At the DFT-PBE level, Pb3Hf2TiO9 (P4/mmm) (at 12 GPa) shows a change in volume of -6.076 %.
At the DFT-PBE level, PrNi2Sb2 (I4/mmm) (at 1.5 GPa) (remark: not the ground state) shows a change in volume of -1.689 %.
According to rev-vdW-DF2, Si3C2Sn (P3m1) (at 4 GPa) has a change in volume of -6.399 %.
At the PBE+D3(BJ) level, InGa3Se3S (P3m1) (at 1 GPa) shows a change in volume of -3.076 %.
According to DFT-PBE, Si3P4 (P63/m) (at 1.5 GPa) has a change in volume of -1.886 %.
According to DFT-r2SCAN, Co4NiGe (P-6m2) (at 5 GPa) has a change in volume of -2.439 %.
At the DFT-PBEsol level, L10 PtFe (P4/mmm) (at 3 GPa) shows a change in volume of -1.302 %.
According to PBE+D3(BJ), AlB2N3 (P63/mmc) (at 6 GPa) has a change in volume of -12.76 %.
At the DFT-PBE level, Cs2PbHgBr6 (P4/mmm) (at 6 GPa) shows a change in volume of -17.36 %.
At the DFT-PBEsol level, PbRuP2 (R3m) (at 4 GPa) shows a change in volume of -4.428 %.
According to DFT-PBEsol, L10 NiFe (P4/mmm) (at 10 GPa) has a change in volume of -4.215 %.
At the DFT-PBEsol level, LaKO2 (P63/mmc) (at 1.5 GPa) shows a change in volume of -2.056 %.